compound & symmetry & system & method & theoretical band-gap energy [eV] \\
\hline
Al4P2AsSb & Pmm2 & - & mTASK & 1.43 \\
Co2Si2Ge & No. 164 & - & PBEsol+DMFT & 0.00 \\
ScSI & No. 166 & with the lattice vectors of YSI & HSE06+D3(BJ) & 2.82 \\
MoV2Te6 & No. 12 & - & HSE12s & 0.00 \\